DFT (PBEsol) gives Ge₂SSe in P4/nmm a cell volume per atom of 20.3 Å³ per atom.
SevenNet-0 (machine-learned potential) predicts that BaSrNb2O6 in P4/mmm has an E_f of -2.80 eV/atom.
PBE+D3(BJ) gives SnSiO₄ in C2 (4.5 GPa) a CBM effective mass of 0.56 m0.
DFT (PBE) gives ScPb₂NbO₆ in Amm2 (remark: doubtful) a CBM effective mass of 0.39 m0.
MACE-MPA-0 (machine-learned potential) predicts that Li2NiIn in F-43m (on the lattice of Li2PdIn) (remark: without LO-TO splitting) has a highest optical phonon frequency at Γ of 345 cm^-1.
revPBE gives Sc3AlN4 in R-3m (-1% uniaxial strain along [11-20]) a computed VBM–CBM gap of 0.30 eV.
PET-OMAD-S (machine-learned potential) gives defect chalcopyrite ZnGa₂S₄ ([100] axis strained uniaxially by -1%) an E(ε) − E(0) of 0.302 meV atom⁻¹ and a uniaxial tensile stress (negative in compression) of -0.475 GPa.
DFT (PBE) gives HfZrSnO₆ in P3m1 (5 GPa) a hole effective mass (harmonic mean over directions) of 0.991 m0.